Calculations on Tl₂PbBr₄ [C2/m] with HSE yield a d_min(Br–first shell) of 3.001 Å and a distance from Br to its farthest first-shell neighbor of 3.700 Å.

With HSE06+D3, we obtain for C6Br4O6Ru2 [C2/m] a d_min(Br–first shell) of 2.547 Å and a distance from Br to its farthest first-shell neighbor of 2.577 Å.